| crystal | functional | remark | log10 of the forward rate constant in s⁻¹ (200 °C) | log10 of the forward rate constant in s⁻¹ (300 °C) | log10 of the forward rate constant in s⁻¹ (400 °C) | log10 of the backward rate constant in s⁻¹ (300 °C, per site at unit coverages) |
|---|---|---|---|---|---|---|
| detachment of PF3 from surface-bound Mo(PF3), with both PF3 and Mo staying adsorbed, on Mo(110) | harmonic transition-state theory on optB88-vdW//rev-vdW-DF2 | the same calculation in rev-vdW-DF2 missed its lab check on barriers; no saddle, as the path falls straight to the products | 10.2 | 10.6 | 10.9 | 12.5 |
| the reaction Al(N(CH3)3)* → Al* + N(CH3)3* on Ru(0001) | harmonic transition-state theory on rev-vdW-DF2 | this method missed its lab check on barriers | 1.9 | 3.9 | 5.3 | 6.8 |